formula & space group & system & theory & κ$_{C}$/(κ$_{P}$ + κ$_{C}$) at room temperature (phonon BTE, ML potential) [%] & 4ph share of the total scattering rate of heat-carrying phonons at room temperature (phonon BTE with an ML potential) [%] & cutoff MFP giving half of the total lattice thermal conductivity at room temperature by the BTE with a machine-learned force field [nm] & lattice thermal conductivity κ$_{a}$ at room temperature (Boltzmann transport, ML potential) [W/mK] & BTE-calculated LTC along the b axis at room temperature using a machine-learning force field (MLFF) [W/mK] & κ$_{L}$ along c at room temperature (MLIP-BTE) [W/mK] \\
\hline
RbHgAuSnTe4 & C2 & temperature: 300 & Boltzmann equation in PET-MAD, on a structure that the potential relaxed and DFT didn't & 22.18 & 17.9 & 11.5 & 0.58 & 0.27 & 0.25 \\
BaBiCoNiSb$_{2}$Zr$_{2}$ & P3m1, no. 156 & temperature: 300 & Boltzmann equation in PET-MAD, on a structure that the potential relaxed and DFT didn't & 3.00 & 4.0 & 29.1 & 4.07 & 4.07 & 2.53 \\
thallium bismuth telluride & R3m, no. 160 & temperature: 300 & Boltzmann equation in PET-MAD, on a structure that the potential relaxed and DFT didn't & 12.72 & 18.8 & 6.7 & 0.70 & 0.70 & 0.55 \\
KGa4AlSnP6 & P3m1 & temperature: 300 & Boltzmann equation in PET-MAD, on a structure that the potential relaxed and DFT didn't & 0.77 & 8.4 & 66.4 & 18.33 & 18.33 & 3.77 \\
NiPtS$_{2}$ & Pmmm, no. 47 & temperature: 300 & Boltzmann equation in PET-MAD, on a structure that the potential relaxed and DFT didn't & 0.09 & 8.0 & 129.8 & 42.48 & 58.27 & 33.96 \\
magnesium hydride & P4$_{2}$/mnm, no. 136 & temperature: 300 & Boltzmann equation in PET-MAD, on a structure that the potential relaxed and DFT didn't & 0.30 & 7.6 & 38.8 & 32.29 & 32.29 & 45.03 \\
CdTe$_{2}$ & Pa$\bar{3}$, no. 205 & temperature: 300 & Boltzmann equation in PET-MAD, on a structure that the potential relaxed and DFT didn't & 24.10 & 10.5 & 11.3 & 0.69 & 0.69 & 0.69 \\
titanium orthosilicate & I4$_{1}$/amd, no. 141 & temperature: 300 & Boltzmann equation in PET-MAD, on a structure that the potential relaxed and DFT didn't & 7.77 & 7.5 & 12.1 & 10.28 & 10.28 & 10.16 \\